SnCdCs$_2$Br$_2$Cl$_4$ (I4/mmm) / rev-vdW-DF2 / formation energy: -1.61 eV/atom
TaTiCSi (R3m) / LDA (remark: doubtful: it includes the strain energy of another functional's geometry) / formation energy: -0.63 eV/atom
SnZr2CGe2 (P3m1) / RPBE (remark: doubtful: it includes the strain energy of another functional's geometry) / formation energy: 0.17 eV/atom
Zn$_3$MgTe$_4$ (P6$_3$mc) / PBEsol / formation energy: -0.49 eV/atom
Na$_3$AsSe$_4$ (P$\bar{4}$2$_1$c) / PET-OMat-S (machine-learned potential) / formation energy: -0.70 eV/atom
Bi$_2$Ba$_2$Te$_5$ (P$\bar{3}$m1) / LDA / formation energy: -0.60 eV/atom
PbLiBr$_3$ (Pm$\bar{3}$m) / PBEsol / formation energy: -0.93 eV/atom
Au$_2$Ba (P6/mmm) / TPSS / formation energy: -0.65 eV/atom
Bi$_3$Sr$_4$ (I$\bar{4}$3d) / PET-OMat-S (machine-learned potential) / formation energy: -0.87 eV/atom
SnSiS$_4$ (P2) / PBE+D3(BJ) / formation energy: -0.50 eV/atom
SnCs$_2$GeI$_6$ (P4/m) / PBEsol / formation energy: -1.07 eV/atom
anti-NiAs-type NbN / r2SCAN / formation energy: -1.13 eV/atom; vs observed: NbN (phase not stated): formation enthalpy = -236.4 kJ/mol (298.15 K)
SnGeSSe3 (P3m1) / rev-vdW-DF2 (remark: doubtful: it includes the strain energy of another functional's geometry) / formation energy: -0.25 eV/atom
Al$_3$Ir$_2$Ti (P$\bar{3}$m1) / MACE-MPA-0 (machine-learned potential) / formation energy: -0.49 eV/atom
Al$_4$AsN$_3$ (Cm) / PBEsol / formation energy: -0.88 eV/atom
PbSc$_2$S$_4$ (Pnma) / r2SCAN (remark: doubtful: it includes the strain energy of another functional's geometry) / formation energy: -1.78 eV/atom
Ga$_2$ZnGeO$_6$ (I4/m) / PBEsol / formation energy: -1.28 eV/atom
CuLiH$_2$ (R$\bar{3}$m), started as R-3m / optB88-vdW (remark: doubtful: it includes the strain energy of another functional's geometry) / formation energy: -0.17 eV/atom
GeSSe (P3m1) / LDA / formation energy: -0.31 eV/atom
AgNa2N (P4/mmm) / PET-OMat-S (machine-learned potential) / formation energy: 0.18 eV/atom
Mg$_4$SeTe$_3$ (P4mm) / MACE-MPA-0 (machine-learned potential) (remark: doubtful: it includes the strain energy of another functional's geometry) / formation energy: -0.86 eV/atom
TaSn$_2$Se$_3$Te$_3$ (P3m1) / optB88-vdW / formation energy: -0.26 eV/atom
WCrO6 (P4/mmm) / SCAN (remark: doubtful: it includes the strain energy of another functional's geometry) / formation energy: -1.69 eV/atom
SnSe (P63/mmc) / rev-vdW-DF2 / formation energy: -0.41 eV/atom; vs observed: SnSe (Pnma): formation enthalpy = -94.1 kJ/mol (298 K)
SbMnSe$_3$ (C2/m) / r2SCAN (remark: doubtful: it includes the strain energy of another functional's geometry) / formation energy: -0.37 eV/atom
RbO$_3$Cl (P2$_1$/m) / PBEsol / formation energy: -0.85 eV/atom; vs observed: RbO3Cl (R3m): formation enthalpy = -0.8134 eV/atom (298 K)
Ba3WS6 (Fm-3m) / PBEsol / formation energy: -1.27 eV/atom
TiSTe (P$\bar{6}$m2) / LDA (remark: doubtful: it includes the strain energy of another functional's geometry) / formation energy: -0.93 eV/atom
NbLi$_8$K$_2$SbO$_{10}$ (P1) / PBE (remark: doubtful: it includes the strain energy of another functional's geometry) / formation energy: -1.98 eV/atom
YTaCl8 (P2) / PET-OMAD-S (machine-learned potential) (remark: doubtful: it includes the strain energy of another functional's geometry) / formation energy: -1.69 eV/atom
Pb$_2$Lu$_2$O$_7$ (Fd$\bar{3}$m) / MACE-MPA-0 (machine-learned potential) / formation energy: -2.27 eV/atom
Sn$_4$S$_5$Se$_3$ (Pm) / PBE+D3(BJ) / formation energy: -0.47 eV/atom